2H-GaS, neutral S vacancy (V_S), 32-atom simulation cell, +1% equibiaxial strain parallel to (0001) by PBE+D3(BJ) → average displacement of first-nearest-neighbor atoms away from the defect site -0.182 Å, largest displacement of a host atom 0.184 Å
Ge₂SiC [P3m1], neutral Ge-on-Si antisite (Ge_Si) (next to 4 C), calculated in a cell of 32 atoms by DFT (PBEsol) → average displacement of first-nearest-neighbor atoms away from the defect site 0.091 Å, largest displacement of a host atom 0.103 Å
TaW₃S₈ [Pmm2], neutral W vacancy (V_W) (site 2 of 3), calculated in a cell of 24 atoms by PBE+D3(BJ) → average displacement of first-nearest-neighbor atoms away from the defect site 0.022 Å, largest displacement of a host atom 0.086 Å
MoFe₃ [P6₃/mmc], neutral Mo-on-Fe antisite (Mo_Fe), calculated in a cell of 24 atoms by DFT (PBEsol) → average displacement of first-nearest-neighbor atoms away from the defect site 0.055 Å, largest displacement of a host atom 0.158 Å
Ge₂SiN₄ [Pm], neutral N vacancy (V_N) (site 5 of 8), calculated in a cell of 28 atoms by DFT (PBEsol) → average displacement of first-nearest-neighbor atoms away from the defect site 0.141 Å, largest displacement of a host atom 0.825 Å
B2 AuZn [Pm-3m], neutral Zn-on-Au antisite, 32-atom cell by r2SCAN meta-GGA → average displacement of first-nearest-neighbor atoms away from the defect site 0.028 Å, largest displacement of a host atom 0.087 Å
B2 CoAl, neutral Co vacancy (V_Co), calculated in a cell of 32 atoms by DFT (PBEsol) → average displacement of first-nearest-neighbor atoms away from the defect site -0.061 Å, largest displacement of a host atom 0.061 Å
Sn₂Ge₃SiN₈ [Pm], neutral N vacancy (V_N) (site 7 of 8), calculated in a cell of 28 atoms by DFT (PBE) → average displacement of first-nearest-neighbor atoms away from the defect site -0.106 Å, largest displacement of a host atom 0.159 Å
anatase TiO₂, neutral O vacancy (V_O), calculated in a cell of 30 atoms by DFT (PBEsol) → average displacement of first-nearest-neighbor atoms away from the defect site 0.239 Å, largest displacement of a host atom 0.280 Å
PbSi₃C₄ [Pmm2], neutral Pb vacancy (V_Pb), calculated in a cell of 32 atoms by DFT (PBEsol) → average displacement of first-nearest-neighbor atoms away from the defect site -0.210 Å, largest displacement of a host atom 0.823 Å
SnGe [Fmmm], neutral Sn vacancy (V_Sn), 36-atom simulation cell, +3% equibiaxial strain parallel to (001) by DFT (PBE) → average displacement of first-nearest-neighbor atoms away from the defect site -0.028 Å, largest displacement of a host atom 0.361 Å
Ru3Sb [Pm-3m], neutral Ru-on-Sb antisite, 32-atom cell by r2SCAN meta-GGA → average displacement of first-nearest-neighbor atoms away from the defect site -0.095 Å, largest displacement of a host atom 0.095 Å
Li₄Mg₃Cd [R3̄m], neutral Li vacancy (V_Li) (next to 1 Cd, 6 Li and 7 Mg), calculated in a cell of 32 atoms by DFT-LDA → average displacement of first-nearest-neighbor atoms away from the defect site -0.027 Å, largest displacement of a host atom 0.198 Å
Ti2SiGe [Pmmm], neutral Ti-on-Si antisite, under -1.2% of biaxial strain in the (100) plane (on the ordered crystal's own axes), 32-atom cell by DFT (PBE) → average displacement of first-nearest-neighbor atoms away from the defect site -0.005 Å, largest displacement of a host atom 0.169 Å
ZrWSi [P31m], neutral Si vacancy (V_Si) (next to 3 W and 6 Zr), calculated in a cell of 27 atoms by r2SCAN meta-GGA → average displacement of first-nearest-neighbor atoms away from the defect site 0.036 Å, largest displacement of a host atom 0.087 Å
NaSnP [P63mc], neutral Na vacancy, 24-atom cell by r2SCAN meta-GGA → average displacement of first-nearest-neighbor atoms away from the defect site 0.040 Å, largest displacement of a host atom 0.069 Å
In₃Al₂As₂Sb₃ [Cm], neutral As vacancy (V_As) (next to 1 Al and 3 In), calculated in a cell of 30 atoms by DFT (PBE) → average displacement of first-nearest-neighbor atoms away from the defect site -0.324 Å, largest displacement of a host atom 0.452 Å
VCoSi [F-43m], neutral Co vacancy, 24-atom cell by DFT (PBE) → average displacement of first-nearest-neighbor atoms away from the defect site -0.080 Å, largest displacement of a host atom 0.200 Å
HfZrSi2O8 [I-4m2], neutral Zr-on-Hf antisite, 48-atom cell by DFT (PBEsol) → average displacement of first-nearest-neighbor atoms away from the defect site 0.008 Å, largest displacement of a host atom 0.010 Å
SnSi₅ [P31m], neutral Si vacancy (V_Si) (site 5 of 5), calculated in a cell of 36 atoms by DFT (PBE) → average displacement of first-nearest-neighbor atoms away from the defect site -0.026 Å, largest displacement of a host atom 0.153 Å
C15 CaAl2 [Fd-3m], neutral Al-on-Ca antisite, 24-atom cell by r2SCAN meta-GGA → average displacement of first-nearest-neighbor atoms away from the defect site -0.025 Å, largest displacement of a host atom 0.111 Å
GaAlO3 [P1], neutral Ga vacancy (6-fold site), 30-atom cell by DFT (PBE) → average displacement of first-nearest-neighbor atoms away from the defect site 0.164 Å, largest displacement of a host atom 0.321 Å
Mg4ZnO5 [C2/m], neutral Zn-on-Mg antisite (site 2 of 2), 30-atom cell by r2SCAN meta-GGA → average displacement of first-nearest-neighbor atoms away from the defect site 0.028 Å, largest displacement of a host atom 0.033 Å
YGa2 [P6/mmm], neutral Y vacancy, 24-atom cell by r2SCAN meta-GGA → average displacement of first-nearest-neighbor atoms away from the defect site 0.003 Å, largest displacement of a host atom 0.025 Å
2H-WSe₂, neutral W-on-Se antisite (W_Se), 24-atom simulation cell, +0.5% equibiaxial strain parallel to (0001) by rev-vdW-DF2 → average displacement of first-nearest-neighbor atoms away from the defect site -0.115 Å, largest displacement of a host atom 0.115 Å
Al8C3Si3 [P-1], neutral Si vacancy (7-fold site), 28-atom cell by DFT (PBEsol) → average displacement of first-nearest-neighbor atoms away from the defect site -0.213 Å, largest displacement of a host atom 0.401 Å
CaScPt₄ [F4̄3m], neutral Sc-on-Ca antisite (Sc_Ca), calculated in a cell of 24 atoms by r2SCAN meta-GGA → average displacement of first-nearest-neighbor atoms away from the defect site -0.026 Å, largest displacement of a host atom 0.342 Å
NaBH₈O₇ [P1̄], neutral O vacancy (V_O) (site 5 of 7), calculated in a cell of 34 atoms by PBE+D3(BJ) → average displacement of first-nearest-neighbor atoms away from the defect site -1.043 Å, largest displacement of a host atom 1.092 Å
m-HfO₂, neutral O vacancy (V_O) (3-fold site), calculated in a cell of 24 atoms by DFT (PBE) → average displacement of first-nearest-neighbor atoms away from the defect site -0.017 Å, largest displacement of a host atom 0.068 Å
Zn3S2Se [Cm], neutral S-on-Se antisite, under +1.2% of biaxial strain in the (11-20) plane ({110} on the underlying cubic axes), 24-atom cell by DFT (PBE) → average displacement of first-nearest-neighbor atoms away from the defect site -0.077 Å, largest displacement of a host atom 0.092 Å
AgCuAl [Imm2], neutral Cu vacancy (V_Cu), calculated in a cell of 27 atoms by DFT (PBEsol) → average displacement of first-nearest-neighbor atoms away from the defect site -0.024 Å, largest displacement of a host atom 0.240 Å
TaNb₃Sb₄ [Pmm2], neutral Sb-on-Ta antisite (Sb_Ta), calculated in a cell of 32 atoms by DFT (PBE) → average displacement of first-nearest-neighbor atoms away from the defect site 0.104 Å, largest displacement of a host atom 0.194 Å